Computed values

Calculations on trigonal SrEuZn$_2$O$_2$S$_2$ [P3m1, #156] with r²SCAN yield a B/G ratio of 2.23, a longitudinal sound velocity of 4.68 km s⁻¹, a transverse acoustic velocity of 2.48 km s⁻¹, an average sound velocity of 2.77 km s⁻¹, a Debye characteristic temperature of 310 K and a minimum lattice contribution to the thermal conductivity of 0.76 W m-1 K-1. Calculations on rhombohedral Y$_2$TeSe [R3m, #160] with r2SCAN+rVV10 yield a 400–700 nm absorption cross section per volume of a sphere in water in the small-particle limit of 25 μm²/μm³ and a 700–1350 nm absorption cross section per volume of a sphere in water in the small-particle limit of 7.0 μm²/μm³.